Cs₂SnBiAs in Ima2, orthorhombic was studied in DFT (r2SCAN), where its formation energy equals -0.50 eV/atom.